DFT results

crystal  method  remark  result
elementary step NH3* + O* → NH2* + OH* on Mo(110)  harmonic transition-state theory on r²SCAN+rVV10//rev-vdW-DF2  the same calculation in rev-vdW-DF2 missed its lab check on barriers; the barrier may be too low, as DFT didn't follow the whole path  log10 of the backward rate constant in site⁻¹ s⁻¹ at 300 °C and unit coverages 7.5
dissociation of adsorbed AlH2F into adsorbed AlHF and H on Ru(0001)  harmonic transition-state theory on RPBE//rev-vdW-DF2  -  log10 of the backward rate constant in site⁻¹ s⁻¹ at 300 °C and unit coverages 12.6; log10 of the reaction probability per incident gas molecule at 300 °C 0.0